Simulation summary

1. zinc platinum sulfide ZnPtS2 (P4_2/mmc), carriers: both: PBEsol, with HSE06's band energies electron mobility from full matrix elements, along the best axis 300 cm²/(V s), electron mobility in the basal plane, where the crystal is tetragonal, trigonal or hexagonal 250 cm²/(V s), electron mobility along c, where the crystal is tetragonal, trigonal or hexagonal 300 cm²/(V s), weighted electron mobility, the mobility times the density-of-states mass to the power 3/2 230 cm²/(V s), momentum relaxation time of electrons 56 fs, size of the Seebeck coefficient with 10¹⁸ electrons per cm³, by that model 440 μV/K